Task: estimate the r²SCAN result for an N DB with two Si back bonds near the Si3N4/(001) Si interface (3.5 Å into the amorphous Si3N4 from interface 2, total charge 0, reaction: N• + H2 → N-H + H) (remark: one path at one site in one model; the released atom ends up bonded, not free; only H's modes are counted; not checked against measurements).
Answer: change in forward barrier height due to zero-point energy, for hydrogen -0.082 eV, ZPE correction to the forward barrier (D) -0.058 eV, zero-point contribution to the barrier of the back reaction with hydrogen -0.240 eV, zero-point contribution to the barrier of the back reaction with deuterium -0.170 eV, ΔZPE of reaction for H 0.157 eV and zero-point energy correction to the reaction energy, with deuterium 0.111 eV

Task: estimate the DD-PBE0 on HSE06 geometries result for interstitial Ta in beta-Si3N4 (space group P63/m) (charge +1, spin 1, about S6 symmetry, nucleus: N with 3 Si at 1.73 to 1.74 Å, 3.29 Å from the atom with the most spin, mean of 6 alike).
Answer: ¹⁴N Fermi contact hyperfine constant 1.92 MHz, ¹⁴N anisotropic hyperfine constant b (A∥ = a + 2b) 0.47 MHz, ¹⁴N nuclear quadrupole coupling constant -2.33 MHz and Voronoi spin population of the atom 0.028 electrons

Q: What does ωB97X-D3(BJ) give for gaseous WO(NMe2)2 (name: bis(dimethylamido)oxotungsten)?
A: The charge on the W atom from Hirshfeld population analysis (HPA) is 0.37 e, the charge on the O atom from Hirshfeld population analysis (HPA) is -0.36 e and the stockholder (Hirshfeld) charge on each dimethylamido ligand is -0.01 e.

Task: estimate the TASK on r²SCAN geometries result for GaAs (space group F-43m) doped with 6.9×10²⁰ cm⁻³ Zn occupying 3.12% of the Ga sublattice (regularly spaced neutral dopants, constrained to the pristine r2SCAN cell, no SO coupling) (remark: not checked against measurements).
Answer: hole–dopant coupling strength (RMS matrix element × cell volume, Δk = 0.55 Å⁻¹, 0.27 eV from the VBM) 47 eV Å³

Q: What does LAK on r²SCAN geometries give for an O atom (neighbours Zn at 1.96 Å (which has 4 O), Zn at 1.97 Å (4 O), Zn at 2.03 Å (3 O), Zn at 2.07 Å (4 O); 5.45 Å from the defect) at an O vacancy holding one H (charge 0; as H on metal; the missing O was bonded to 1 Ga and 2 Zn; nearest metals Ga at 1.6 Å, Zn at 2.1 Å, Zn at 2.9 Å, Zn at 3.1 Å and Zn at 3.5 Å) in amorphous ternary oxide containing gallium and zinc in a mole ratio of 1 to 5 (remark: not checked against measurements; a learned potential made the glass; this form is never the stable one in HSE06)?
A: The isotropic ¹⁷O hyperfine constant a_iso is -51.2 MHz, the ¹⁷O hyperfine coupling Axx (smallest-magnitude principal value) is -42.6 MHz, the intermediate-magnitude ¹⁷O A-tensor principal component is -42.7 MHz and the ¹⁷O hyperfine tensor eigenvalue of greatest magnitude is -68.3 MHz.

Task: estimate the r²SCAN result for a Ga atom (bonded to 5 O; 2.06 Å from the defect) at an O vacancy holding one H (charge +1; as H on metal; the missing O was bonded to 1 In and 2 Ga; nearest metals Ga at 2.1 Å, Ga at 2.5 Å, In at 3.1 Å, Ga at 3.2 Å and Ga at 3.6 Å) in amorphous In-Ga oxide (In:Ga = 2:1) (remark: not checked against measurements; a learned potential made the glass; without the cell's charged background, about 0.2 eV higher per unit of positive charge; with the core hole its sign may differ).
Answer: initial-state chemical shift of the Ga 1s binding energy from its mean in the defect-free film 0.06 eV and Ga 1s binding energy shift in the initial-state approximation, relative to the same atom without the defect 0.20 eV

Q: What does LAK on r²SCAN geometries give for an O atom (bonded to 1 In and 2 Zn; 2.97 Å from the defect) at an O vacancy holding two H (charge +2; as one H on metal and a hydroxyl; the missing O was bonded to 2 In and 1 Ga; nearest metals Ga at 1.8 Å, In at 2.1 Å, In at 3.0 Å, Ga at 3.7 Å and Ga at 3.7 Å) in amorphous InGaZnO4 (a-InGaZnO4) (remark: such values missed their lab check; a learned potential made the glass)?
A: The ¹⁷O NMR quadrupolar coupling parameter C_Q is 4.16 MHz.

Task: estimate the transition-state theory on optB88-vdW//r²SCAN+rVV10 result for the reaction OH* + H2 → H* + H2O on disordered RuO2 layer on Ru(0001), with 3.8 OH per nm² (a model of ruthenium's native oxide) (1.57 nm² cell, gas at 10 Pa) (remark: r2SCAN+rVV10 missed its lab check on barriers; its electronic state is in doubt; one patch of a glass that a learned potential made).
Answer: Arrhenius activation energy of the reaction from the adsorbed state at 250 °C 0.60 eV, log k (base 10, k in s⁻¹) for the surface reaction from the adsorbed state at 250 °C 6.4, common logarithm of the rate coefficient for the reverse process (per second) at 250 °C 3.1 and log10 of the reaction probability at 250 °C -8.0

Q: What does rev-vdW-DF2 give for Mo(110) with one Mo atom 2.1 Å below the surface replaced by Ga (remark: this method missed its lab check on pure metals)?
A: The substitution energy E_sub with GaH3 gas minus 3/2 H2 as the Ga reservoir and solid Mo as the Mo reservoir is -1.41 eV and the ΔE_seg (this site minus the equivalent site at 4.4 Å depth) is 0.16 eV.

Task: estimate the PBEsol ΔSCF on r²SCAN geometries result for interstitial H next to interstitial H in α-Al2O3 (space group R-3c) (charge +2, atom: Al with 6 O at 1.80 to 2.02 Å, part of the defect) (remark: such values missed their lab check, which had only other elements).
Answer: Al 2p core-level shift relative to the perfect crystal 1.01 eV

Task: estimate the r²SCAN+rVV10 result for the reaction P=O + HF → P(F)-OH of one molecule with one P=O bond in borophosphosilicate glass (BPSG) with 3 B and 2 P atoms per 14 Si atoms (Si28B6P4O75 cell) (at one 1.45 Å bond picked as typical, with the attacked P bonded to O at 1.45, O at 1.57, O at 1.57 and O at 1.58 Å, and the double bond's O to P at 1.45 Å, the 2nd of 2 such) (remark: barely checked against measurements; the glass is a bond-switching model; probably about 0.2 eV too low, to judge by coupled cluster on molecules).
Answer: ETS (vs. free gas + empty glass) 0.31 eV and ΔE‡ relative to the molecule's lowest minimum beside the bond 1.21 eV

Q: What does r²SCAN on r²SCAN+rVV10 geometries give for a free-standing (011) film of 5 cation layers cut from non-polar orthorhombic (Pbcn) HfO2 (indexed on a 4.9 × 5.7 × 5.2 Å cell, bare) (remark: not checked against measurements)?
A: The ΔE_bulk of the parent phase relative to the m-phase (P21/c) is 92.7 meV per cation.

Task: estimate the r²SCAN+rVV10//rev-vdW-DF2 result for surface-bound CH2CHCH2 on the mixed Co/Si-terminated (100) plane of CoSi (slab area 1.17 × 10⁻¹⁴ cm² per cell) (remark: not checked against measurements; the slab's lower magnetic state isn't used).
Answer: ΔEf per adsorbate at 6.8 nm^-2 vs. CH4(g) and H2(g), mean 3.36 eV

Q: What does r²SCAN+rVV10//rev-vdW-DF2 give for the decomposition of chemisorbed or physisorbed CNH to surface-bound CN and H on Co/Si-terminated CoSi2(110) (remark: the same calculation in rev-vdW-DF2 missed its lab check)?
A: The reaction barrier measured from the adsorbed reactant is 0.65 eV.

Q: What does ωB97X-D3(BJ) give for gaseous Ga(vinyl)2⁻ (singlet, anion of: divinylgallium)?
A: The zero point energy (ZPE) is 2.196 eV.

Task: estimate the RPBE + defect scattering theory result for platinum displaced off-center from the titanium lattice site in titanium disilicide (TiSi2) (space group No. 63) (remark: not checked against measurements).
Answer: Tr(Δρ0)/(3c) (c → 0) 120 μΩ cm per at.%

Q: What does harmonic transition-state theory on optB88-vdW//rev-vdW-DF2 give for the reaction WH2Cp2* + O* → WH2(cyclo[CCHCHCHCH])(Cp)* + OH* on W(110) (remark: the same calculation in rev-vdW-DF2 missed its lab check on barriers; the barrier may be far too high, as the path may not begin at the reactant's lowest pose)?
A: The log10(kf/s⁻¹) at 200 °C, per site at unit coverages is -6.6, the log10(kf/s⁻¹) at 300 °C, per site at unit coverages is -3.1, the log10(kf/s⁻¹) at 400 °C, per site at unit coverages is -0.6 and the log10 of the site-normalized backward rate constant in s⁻¹ at unit coverages, 300 °C is 0.9.

Task: estimate the r²SCAN+SOC result for Ga2Rh3La (space group No. 191) (crystal structure from r2SCAN).
Answer: ballistic-limit conductance per cross-sectional area, current crossing the (0001) plane 0.972 ×10¹⁵ S/m², ballistic-limit conductance per cross-sectional area, current crossing the (10-10) plane 0.375 ×10¹⁵ S/m², ballistic-limit conductance per cross-sectional area, current crossing the (11-20) plane 0.372 ×10¹⁵ S/m² and ballistic-limit conductance per cross-sectional area, current crossing the (10-11) plane 0.852 ×10¹⁵ S/m²

Q: What does r²SCAN+rVV10 give for calcium- and titanium-codoped wurtzite GaN, with 16.7% and 16.7% of cation sites occupied, respectively (zero stress, one Ga32Ca8Ti8N48 special quasirandom structure (SQS)) (remark: not checked against measurements)?
A: The thickness coupling coefficient kt² is 4.4 %.

Q: What does HSE06 on r²SCAN+rVV10 geometries give for wz-GaN with a cation-site In concentration of 33.3% ((0001) film, +3% biaxial strain, Ga32In16N48 SQS cell, homogeneous polarization switching via the h-BN-like structure) (remark: not checked against measurements)?
A: The switching barrier Eb is 391.0 meV per formula unit.

Task: estimate the optB88-vdW//r²SCAN+rVV10 result for the reaction O-H* + PH3 → O-PH2* + H2 on methylated amorphous SiO2 as a model for SiOCH, with 2.8 Si–CH3 nm⁻² and 1.4 OH nm⁻² (1.45 nm² of surface per supercell) (remark: not checked against measurements; one patch of a glass that a learned potential made; the slab may have a lower form).
Answer: ΔEr for forming the adsorbed products from the non-interacting reactants -0.04 eV, ΔE, separated reactants → separated products 0.02 eV and desorption energy of the gaseous by-product 0.06 eV

Q: What does r²SCAN + T-matrix and Boltzmann transport give for Fe on Ga's site in beta-Ga2O3 (space group C2/m) (octahedral Ga site, neutral, 5 unpaired electrons, 1e20 defects/cm³) (remark: this method missed its lab check; leaves out scattering by the defect's spin or reorientation; the change in the bonds probably reaches beyond the atoms calculated)?
A: The average defect scattering rate of 1.5 THz phonons from the force-constant difference alone is 0.049 ns⁻¹, the average defect scattering rate of 2 THz phonons from the force-constant difference alone is 0.17 ns⁻¹, the average defect scattering rate of 3 THz phonons from the force-constant difference alone is 1.0 ns⁻¹, the average defect scattering rate of 4 THz phonons from the force-constant difference alone is 7.6 ns⁻¹ and the average defect scattering rate of 6 THz phonons from the force-constant difference alone is 5.5 ns⁻¹.

Task: estimate the ωB97X-D3(BJ) result for gaseous InH2(AsH3)⁺ (singlet, cation of: (arsine)dihydridoindium).
Answer: zero point energy (ZPE) 1.020 eV, lowest harmonic wavenumber ν̃_min 29 cm-1 and maximum harmonic wavenumber ν̃_max 2384 cm-1

Q: What does scalar-relativistic ωB97M-V give for an isolated pair of neutral Ca and Xe atoms (lowest electronic state found, relative to the separate atoms) (remark: not checked against measurements)?
A: The interaction potential at an internuclear distance of 3.25 Å is 0.313 eV, the interaction potential at an internuclear distance of 3.5 Å is 0.173 eV, the interaction potential at an internuclear distance of 3.75 Å is 0.084 eV, the interaction potential at an internuclear distance of 4 Å is 0.031 eV and the interaction potential at an internuclear distance of 4.4 Å is -0.009 eV.